Simulation summary

We ran r2SCAN on Fe3AlC in R-3m and found that its maximum atomic magnetic moment μ_max is 2.13 μB, its μ_0M is 0.00 T, its absolute spin polarisation at the Fermi level is 0.00 % and its energy by which FM order is favored over the best competing order is -82 meV per magnetic atom.